Computed values

At the vdW-DF2 level, SiMe3(NHSiMe3) adsorbed on bare CoSi2(111), ending in a Si-Co-Si trilayer (non-dissociative adsorption, θ = 0.91 nm⁻²) (remark: not checked against measurements) shows an adsorption energy, defined as E(adsorbate/surface) − E(surface) − E(free adsorbate) of -0.57 eV.

According to B2GP-PLYP-D3(BJ)//ωB97X-D3(BJ), the gas-phase dissociation SeMe(SMe) → Se(SMe) + CH3 (remark: not checked against measurements) has an energy required to break the bond at T = 0 K of 2.21 eV.

According to HSE06, Hg_Al in AlN (aluminium nitride) (spin magnetic moments of 1 and 0 μB in charge states 0 and -1, respectively) has a ΔQ (0/-1) of 2.10 amu^½ Å and a maximum atomic displacement between charge states 0 and -1 of 0.13 Å.

According to PBE0-D3(BJ), gaseous TiH(NMe2)3 has a dipole moment of 1.99 D, an E_HOMO of -6.28 eV, a calculated E_LUMO − E_HOMO of 5.75 eV, a zero-point energy (ZPE) of 659.5 kJ mol⁻¹, a standard absolute molar entropy, 298 K of 513 J/(mol K) and a harmonic IR peak position of the most intense band of 2977 cm-1.

At the RPBE//rev-vdW-DF2 level, the reaction RuF5* + Si* → RuF4* + SiF* on Ru/Si-terminated CsCl-type RuSi(110) (remark: the barrier may be too low, as DFT didn't follow the whole path) shows a reaction barrier referenced to the separately adsorbed reactants of 1.11 eV.

At the rev-vdW-DF2 level, Pt on Mo's site in free-standing monolayer 2H-MoS2 (remark: such values missed their lab check) shows a charge-state transition level (2+/+) referenced to the VBM of -0.62 eV, a charge-state transition level (2+/+) under the CBM of 2.35 eV, a vacuum-referenced (+2/+1) charge transition level of -6.78 eV, a charge-state transition level (+/0) referenced to the VBM of 0.43 eV, a charge-state transition level (+/0) under the CBM of 1.29 eV and a vacuum-referenced (+1/0) charge transition level of -5.73 eV.

At the transition-state theory on optB88-vdW//r2SCAN+rVV10 level, the reaction Mo(PhEt)2 → C16H19Mo* + H* (by C-H scission, on the surface's metal atoms; Mo(PhEt)2 = bis(ethylbenzene)molybdenum) at a full inhibitor layer of pyridine (bound by pyridine → C5H4N* + ½ H2; 4.5 per nm²), less one molecule per cell, on TiN (100), bare (A = 1.78 nm², P = 10 Pa) (remark: not checked against measurements; an unconfirmed saddle; with estimated vibrations) shows an Arrhenius parameter E_a for the rate constant from the adsorbed state at 250 °C of 2.01 eV and a log10 of the first-order rate constant for reaction of the adsorbed species, in s⁻¹, at 250 °C of -6.5.

According to PBEsol at r2SCAN's lattice, C_O in baddeleyite (zirconium oxide) (charge +3, at a 3-fold site of O, C1 symmetry, local vibrational mode: the 2nd highest of 2, mainly a stretch of O-C) (remark: its lab check passed, but had no case like this) has a mode frequency (harmonic) of 970 cm-1.